Q: What does DFT (r2SCAN) give for an O atom (bonded to 1 In, 2 Ga and 1 Zn at 1.85 to 2.31 Å) in amorphous In-Ga-Zn oxide (In:Ga:Zn = 1:1:2) (defect-free, quenched sample 3) (remark: such values missed their lab check; a learned potential made the glass)?
A: The ¹⁷O quadrupole coupling constant (C_Q) is 3.28 MHz and the asymmetry η_Q of the quadrupole coupling tensor is 0.40.

Q: What does DFT (r2SCAN) give for a Ga atom (neighbours O at 1.84, 1.86, 1.88 and 1.97 Å; nearest metal Ga at 2.74 Å; 4.12 Å from the defect) at an O vacancy (charge +1; the missing O was bonded to 1 In and 2 Ga; nearest metals Ga at 1.8 Å, In at 2.0 Å, Ga at 2.5 Å, Ga at 3.4 Å and Ga at 3.5 Å) in amorphous In-Ga oxide (In:Ga = 1:5) (remark: not checked against measurements; a learned potential made the glass; this method's Ga and In couplings were 30 to 70% too small in two measured radicals; the isotropic part lacks core polarization)?
A: The A_iso(⁶⁹Ga) is 174 MHz, the principal hyperfine parameter A_ii(⁶⁹Ga), smallest by absolute value is 170 MHz, the intermediate-magnitude principal value of the ⁶⁹Ga hyperfine tensor is 170 MHz and the ⁶⁹Ga hyperfine principal value (largest in magnitude) is 181 MHz.